DFT results

Si2H2Cl4 in P21/c (+1.5% axial strain along [001] at fixed cross-section) was studied in HSE06+BSE, where its binding energy Eb of the lowest-energy direct exciton equals 1.749 eV, its lowest dipole-allowed exciton energy equals 4.103 eV and its RI at 589 nm (incl. excitons) equals 1.823.